ZrPd6Zn in P4/mmm, neutral missing zirconium atom, 32-atom simulation cell; PBEsol; DOS within ~0.4 eV of E_F 0.795 states/eV per atom
FePd2Ni5 in I4/mmm, neutral missing iron atom, 32-atom simulation cell; HSE06 (remark: doubtful: the run may have ended in a false, metastable or unconverged electronic or spin state); DOS within ~0.4 eV of E_F 0.344 states/eV per atom; spin polarization near E_F -30.70 %; total spin magnetic moment of the cell 30.63 μ_B; highest spin magnetic moment among all atomic sites 3.465 μ_B
Zr4NiGe in I422, arsenic incorporated on the germanium sublattice, substituted fraction x = 1/4; r2SCAN+SOC; DOS within ~0.4 eV of E_F 1.030 states/eV per atom
NiAgIn4 in P4/mmm, neutral nickel antisite on the indium site, 24-atom simulation cell; PBEsol; DOS within ~0.4 eV of E_F 0.480 states/eV per atom